| Formula | Case | Method | Remark | Result |
|---|---|---|---|---|
| beta-Si$_{3}$N$_{4}$ (0001) surface bearing 6.0 NH$_{2}$ and 6.0 NH per nm² | etch step (*N)2(*NH)SiF + HCOOH(g) → (*N)2SiF(OCHO)···*NH2 (HCOOH adding across the Si-N back bond (to *NH)), 1.50 nm^2 surface supercell | rev-vdW-DF2//r²SCAN+rVV10 | r2SCAN+rVV10 missed its lab check on barriers; a lower path may exist | activation barrier (from the adsorbed state) 1.08 eV; transition-state energy (relative to the separated reactants) 0.47 eV; reverse barrier (from an intermediate) 0.19 eV |
| H-terminated Si(001)-(2×1) except at the reaction site | reaction SiCl4(g) → SiCl3* + Cl* (dissociative adsorption; SiCl3 goes to the Ge atom and Cl to the Si atom) at the two atoms of one dimer (bare Si and bare Ge), periodic surface cell, 2.36 nm² | RPBE//r²SCAN+rVV10 | r2SCAN+rVV10 missed its lab check on barriers | activation barrier (from the adsorbed state) 0.52 eV; transition-state energy (relative to the separated reactants) 0.72 eV; reverse barrier 1.96 eV; overall barrier (largest rise from any state to a later one) 0.72 eV |